DFT results

- step in which adsorbed Mo(OH)Cl3 and adsorbed H react to give adsorbed MoCl3 and adsorbed H2O on Mo(110): harmonic transition-state theory on r2SCAN+rVV10//rev-vdW-DF2 (remark: the same calculation in rev-vdW-DF2 missed its lab check on barriers; only an estimate, as no saddle converged; further bonds break past the saddle) log10 of the forward rate constant in s⁻¹ (200 °C, per site at unit coverages) -7.9, log10 of the forward rate constant in s⁻¹ (300 °C, per site at unit coverages) -3.9, log10 of the forward rate constant in s⁻¹ (400 °C, per site at unit coverages) -1.0, log10 of the backward rate constant in s⁻¹ (300 °C, per site at unit coverages) 13.1
- elementary step SiBr2* + * → SiBr* + Br* on C54-TiSi2(111) with Si termination: harmonic transition-state theory on r2SCAN+rVV10//rev-vdW-DF2 (remark: the same calculation in rev-vdW-DF2 missed its lab check on barriers) log10 of the forward rate constant in s⁻¹ (200 °C) 7.1, log10 of the forward rate constant in s⁻¹ (300 °C) 8.1, log10 of the forward rate constant in s⁻¹ (400 °C) 8.8, log10 of the backward rate constant in s⁻¹ (300 °C, per site at unit coverages) 8.3, log10 of the reaction probability per collision from the gas (300 °C) 0.0
- reaction Ru(C6H6)(chd)* → Ru(C6H6)* + chd* on Ru(0001) precovered with 5.0 O per nm², 1.59 nm² cell, chd: 1,3-cyclohexadiene: harmonic transition-state theory on rev-vdW-DF2 (remark: this method missed its lab check on clean surfaces' barriers; the path may rise further; only an estimate, as no saddle converged; may be too fast, as any rise to the separated fragments isn't counted) log10 of the forward rate constant in s⁻¹ (200 °C) 1.0, log10 of the forward rate constant in s⁻¹ (300 °C) 2.9, log10 of the forward rate constant in s⁻¹ (400 °C) 4.3
- MoO2(NH3)* rearrangement to MoO(NH2)(OH)* over Mo/N-terminated β-Mo2N(001): harmonic transition-state theory on optB88-vdW//rev-vdW-DF2 (remark: the same calculation in rev-vdW-DF2 missed its lab check on barriers) log10 of the forward rate constant in s⁻¹ (200 °C) 1.5, log10 of the forward rate constant in s⁻¹ (300 °C) 3.3, log10 of the forward rate constant in s⁻¹ (400 °C) 4.6, log10 of the backward rate constant in s⁻¹ (300 °C) 6.9